DFT results

Q: What does the learned potential PET-OMATPES, at its own relaxed structure and not DFT's give for LiNi$_3$Ge in R3m?
A: The MLIP-relaxed volume is 10.94 Å3/atom, the formation energy (MLIP relaxation, no DFT) is -0.216 eV per atom and the energy above the convex hull after relaxation with a machine-learned potential alone is 54 meV atom⁻¹.

Task: estimate the a learned potential, which relaxed it where DFT didn't result for Hf$_3$Te in P4/mmm.
Answer: MLIP-relaxed volume 21.58 Å3/atom, formation energy (MLIP relaxation, no DFT) -0.352 eV per atom and energy above the convex hull after relaxation with a machine-learned potential alone 110 meV atom⁻¹

Q: What does the learned potential PET-MAD, at its own relaxed structure and not DFT's give for TiO$_3$H$_2$ in Amm2?
A: The MLIP-relaxed volume is 8.64 Å3/atom, the formation energy (MLIP relaxation, no DFT) is -2.111 eV per atom and the energy above the convex hull after relaxation with a machine-learned potential alone is 83 meV atom⁻¹.

Q: What does a learned potential, which relaxed it where DFT didn't give for MoTc$_3$AlB$_4$ in Pmm2?
A: The MLIP-relaxed volume is 10.22 Å3/atom, the formation energy (MLIP relaxation, no DFT) is -0.421 eV per atom and the energy above the convex hull after relaxation with a machine-learned potential alone is 28 meV atom⁻¹.